First-principles data

r2SCAN meta-GGA predicts that RhPd2AuIn4 (R-3m) has an interband ε2 (3 eV) of 10 and an interband ε2 (5 eV) of 8.0.
r²SCAN+U+rVV10 shifted to the HSE06 gap gives InMnIBr<sub>2</sub> (P2<sub>1</sub>/m) a refractive index at 589 nm (at 25° from a) of 2.28, a refractive index at 589 nm (along b) of 2.38 and a refractive index at 589 nm (at 14° from c) of 2.45.
r2SCAN meta-GGA predicts that AgNi<sub>2</sub>Ca<sub>8</sub> (P-1) has a states at the Fermi level per eV per atom of its element (Ca 3d) of 0.57, a states at the Fermi level per eV per atom of its element (Ni 3d) of 0.37 and a states at the Fermi level per eV per atom of its element (Ag 4d) of 0.030.
r2SCAN meta-GGA gives Cs2Rb3OsO6 (C2/m) a mean Bader basin volume (Cs) of 32.3 Å³, a mean Bader basin volume (Rb) of 26.5 Å³, a mean Bader basin volume (Os) of 9.8 Å³ and a mean Bader basin volume (O) of 15.4 Å³.